Compound, System, Functional, Remark, Result
Si(110) surface with each topmost Si atom bonded to one H atom, "etch step (*Si)(*SiH)2SiH + H2(g) → (*Si)(*SiH)SiH2 + *SiH2 (H2 breaking the Si-Si chain bond), in-plane cell area of 1.25 nm²", HSE06-D3(BJ)//r2SCAN+rVV10 with a CCSD(T) cluster correction, r2SCAN+rVV10 missed its lab check on barriers, reaction barrier measured from the adsorbed initial state 3.20 eV; ETS (relative to separated reactants) 3.16 eV; reverse barrier 2.41 eV
"bare α-quartz SiO2(0001), closed by siloxane bridges", "reaction H2S → SH* + H* (dissociative adsorption), 1.44 nm² cell", HSE06-D3(BJ)//r2SCAN+rVV10, r2SCAN+rVV10 missed its lab check on barriers; may be largely strain; the products lie above the transition state; the saddle covers only part of the step; the saddle may be that of another motion, ΔE‡ relative to the adsorbed reactants 2.26 eV; energy of the transition state with respect to the infinitely separated reactants 2.03 eV